Simulation summary

Crystal & Symmetry & Functional & Result \\
\hline
Rh4Ir3Zn & C2/m & r²SCAN & Fermi-level density of states g(E$_{F}$) in the presence of SOC 0.78 per eV per atom; SOC-corrected cohesive energy 5.32 eV per atom \\
C$_{20}$H$_{28}$AuS$_{6}$ & P$\bar{1}$ & r2SCAN+rVV10 & Fermi-level density of states g(E$_{F}$) in the presence of SOC 0.06 per eV per atom \\
La$_{2}$NiRh$_{4}$Sb$_{3}$ & P$\bar{4}$m2 & r²SCAN & Fermi-level density of states g(E$_{F}$) in the presence of SOC 0.66 per eV per atom \\
FePd$_{9}$Au$_{2}$ & P4/mmm & r²SCAN & Fermi-level density of states g(E$_{F}$) in the presence of SOC 0.91 per eV per atom \\
Ce$_{2}$Ir$_{3}$Be & R$\bar{3}$m & r²SCAN & Fermi-level density of states g(E$_{F}$) in the presence of SOC 0.96 per eV per atom \\
YSc$_{3}$Hf & P$\bar{1}$ & r²SCAN & Fermi-level density of states g(E$_{F}$) in the presence of SOC 0.98 per eV per atom; SOC-corrected cohesive energy 4.36 eV per atom \\
FeRhIr$_{2}$ & C2/m & r²SCAN & Fermi-level density of states g(E$_{F}$) in the presence of SOC 0.80 per eV per atom; SOC-corrected cohesive energy 5.77 eV per atom \\
YSb$_{3}$ & Pmm2 & r2SCAN+rVV10 & Fermi-level density of states g(E$_{F}$) in the presence of SOC 0.05 per eV per atom \\
BaPt$_{2}$Si & Pnma & r²SCAN & Fermi-level density of states g(E$_{F}$) in the presence of SOC 0.27 per eV per atom \\
Ba$_{2}$Pt$_{4}$AgSn$_{3}$ & P$\bar{4}$m2 & r²SCAN & Fermi-level density of states g(E$_{F}$) in the presence of SOC 0.51 per eV per atom \\
Sr$_{2}$Rh$_{4}$GeBi$_{3}$ & P$\bar{4}$m2 & r²SCAN & Fermi-level density of states g(E$_{F}$) in the presence of SOC 0.62 per eV per atom \\
Ho$_{5}$Ir$_{3}$ & P4/ncc & r²SCAN & Fermi-level density of states g(E$_{F}$) in the presence of SOC 0.59 per eV per atom \\
Zr$_{2}$TiPtN & P4/mmm & r²SCAN & Fermi-level density of states g(E$_{F}$) in the presence of SOC 0.54 per eV per atom; SOC-corrected cohesive energy 6.42 eV per atom \\
Sc5Mg4Au & P4/mmm & r²SCAN & Fermi-level density of states g(E$_{F}$) in the presence of SOC 0.74 per eV per atom \\
TaIr2 & Cmmm & r²SCAN & Fermi-level density of states g(E$_{F}$) in the presence of SOC 0.42 per eV per atom; SOC-corrected cohesive energy 7.49 eV per atom \\
SrPtZn11 & C2/m & r²SCAN & Fermi-level density of states g(E$_{F}$) in the presence of SOC 0.33 per eV per atom \\
Pt$_{12}$Sn$_{3}$Bi & P4/mmm & r²SCAN & Fermi-level density of states g(E$_{F}$) in the presence of SOC 0.29 per eV per atom \\
Ta4W2Al3C3 & C2/c & r²SCAN & Fermi-level density of states g(E$_{F}$) in the presence of SOC 0.30 per eV per atom; SOC-corrected cohesive energy 6.97 eV per atom \\
La$_{5}$Al$_{2}$Sn$_{2}$ & Cmce & r²SCAN & Fermi-level density of states g(E$_{F}$) in the presence of SOC 0.67 per eV per atom \\
Pd$_{5}$Cu$_{2}$Au$_{4}$ & C2/m & r²SCAN & Fermi-level density of states g(E$_{F}$) in the presence of SOC 0.49 per eV per atom \\
CoIr$_{2}$Pd & R$\bar{3}$m & r²SCAN & Fermi-level density of states g(E$_{F}$) in the presence of SOC 1.16 per eV per atom \\
V$_{6}$FeSn & Pm$\bar{3}$ & r²SCAN & Fermi-level density of states g(E$_{F}$) in the presence of SOC 0.95 per eV per atom \\
Ti2Ir9Zn & P4/mmm & r²SCAN & Fermi-level density of states g(E$_{F}$) in the presence of SOC 0.91 per eV per atom; SOC-corrected cohesive energy 6.20 eV per atom \\
La$_{8}$SnSb$_{5}$ & I$\bar{4}$ & r2SCAN+rVV10 & Fermi-level density of states g(E$_{F}$) in the presence of SOC 1.08 per eV per atom \\
AmZn$_{3}$As$_{3}$ & P6$_{3}$/mmc & r²SCAN & Fermi-level density of states g(E$_{F}$) in the presence of SOC 0.36 per eV per atom \\
SrMgAl2Sn & Imm2 & r²SCAN & Fermi-level density of states g(E$_{F}$) in the presence of SOC 0.28 per eV per atom \\
Ba2Pt6InGe & C2/m & r²SCAN & Fermi-level density of states g(E$_{F}$) in the presence of SOC 0.37 per eV per atom \\
TlAmSe$_{2}$ & R$\bar{3}$m & r2SCAN+rVV10 & Fermi-level density of states g(E$_{F}$) in the presence of SOC 0.56 per eV per atom \\
Hf$_{2}$CSe & P6$_{3}$/mmc & r²SCAN & Fermi-level density of states g(E$_{F}$) in the presence of SOC 0.15 per eV per atom \\
Ca$_{4}$Ir$_{3}$ & C2/c & r²SCAN & Fermi-level density of states g(E$_{F}$) in the presence of SOC 0.47 per eV per atom; SOC-corrected cohesive energy 4.34 eV per atom \\
AgCu$_{2}$SnF$_{8}$ & C2/m & r2SCAN+U & Fermi-level density of states g(E$_{F}$) in the presence of SOC 0.51 per eV per atom \\
La$_{2}$Ir$_{2}$Al & C2/c & r²SCAN & Fermi-level density of states g(E$_{F}$) in the presence of SOC 0.37 per eV per atom; SOC-corrected cohesive energy 5.68 eV per atom \\